The (21-30) surface of ScTiFe3Si in P63mc was studied in r²SCAN, where its γ_surf equals 2.35 J m⁻². a Mg2CaP2(01-11) slab in #164 was studied in r²SCAN, where its γ_surf equals 0.67 J m⁻². a Rb2W2O3(O2)4·3H2O(101) slab in #2 was studied in r²SCAN, where its γ_surf equals 0.18 J m⁻². Within r²SCAN, the (010) face of CrS (chromous sulfide) in #194 is found to have a γ_surf of 0.55 J m⁻². Within r²SCAN, the (311) surface of Pb2AlOsO6 in Fm-3m is found to have a γ_surf of 1.03 J m⁻². Within r²SCAN, a WIr2O6(100) slab in #60 (remark: may be polar) is found to have a γ_surf of 1.63 J m⁻². The (101) surface of V2O5 in C2/m was studied in r²SCAN, where its γ_surf equals 0.12 J m⁻². Within r²SCAN, a V4La2Li3O12(021) slab in #65 is found to have a γ_surf of 1.00 J m⁻².